Computed values

Within r2SCAN+rVV10, Ga₂Mo₃Ge₄ in No. 43 is found to have a volume of 15.0 Å³/atom.
Ti22N29 in C2/m was studied in r2SCAN, where its volume equals 10.3 Å³/atom.